hybrid DFT (HSE06) predicts that a Pd-on-Ga substitution in GaAl₇N₈ (Cm) (ordered phase of the alloy) (remark: a charge may not be stable) has a q_max (stable charge states) of 2 e. DD-RSH-CAM predicts that Pt at an interstitial site in Si₂CN₄ (Aea2) (remark: a lower state may be missing; a charge may not be stable; a further charge may be stable; the carriers may be the host's own; this method missed its lab check) has a q_max (stable charge states) of 3 e. DD-RSH-CAM gives a Cr-on-Ga substitution in luzonite Ga₃AlAs₄ (ordered phase of the alloy) (remark: a charge may not be stable; this method missed its lab check) a q_max (stable charge states) of 1 e. r2SCAN with HSE06 band edges predicts that a Re-on-Zn substitution in MgZnO₂ (Pmc2₁) (ordered phase of the alloy) (remark: a charge may not be stable) has a q_max (stable charge states) of 4 e. r2SCAN with HSE06 band edges predicts that interstitial Ar in rhombohedral BaTiO3 (R3m) (remark: the carriers may be the host's own; a lower state may be missing; the guest may have taken a host atom's site; a further charge may be stable) has a q_max (stable charge states) of 3 e. hybrid DFT (HSE06) gives Ag at an interstitial site in HfZrO₄ (P2₁) (ordered phase of the alloy) (remark: a further charge may be stable; a lower state may be missing; the carriers may be the host's own; this method missed its lab check) a q_max (stable charge states) of 3 e. hybrid DFT (HSE06) predicts that Fe on Dy's site in Dy2O3 (Ia-3) (on the 8a site with 6 O neighbours at a mean 2.28 Å) (remark: a charge may not be stable; the carriers may be the host's own; this method missed its lab check) has a q_max (stable charge states) of 3 e. r2SCAN with HSE06 band edges predicts that a Sn-on-Al substitution in InAl₃As₄ (P4̄3m) (ordered phase of the alloy) (remark: a further charge may be stable; this method missed its lab check) has a q_max (stable charge states) of 1 e and a lowest stable charge state of 0.00 e.